Simulation summary

* Cr-doped wurtzite AlN with Cr on 8.33% of cation sites, stress-free, one Al44Cr4N48 SQS, homogeneous ferroelectric reversal along the path through the layered-hexagonal nonpolar reference: r2SCAN (remark: not checked against measurements; an electronic state is unsure) activation barrier for ferroelectric switching 169.5 meV per formula unit, relative energy of the reversed state (initial state = 0, dopants not redistributed) -0.1 meV per formula unit, spontaneous polarization P_s (half the switched charge along c) 130.2 μC/cm2
* wurtzite AlN co-doped with Mg (25% of cation sites) and Si (25% of cation sites), unstressed, one Al24Mg12Si12N48 SQS, +P to −P along the lowest unconstrained path located, 48 f.u. switched: r2SCAN+rVV10 (remark: not checked against measurements) activation barrier for ferroelectric switching 94.9 meV per formula unit